DFT results

In4Ga4SiP5Sb2 (P3m1), far pair
functional: r2SCAN+rVV10
remark: doubtful: it includes the strain energy of another functional's geometry
pairwise interaction energy ΔE_int (positive = repulsive): -0.459 eV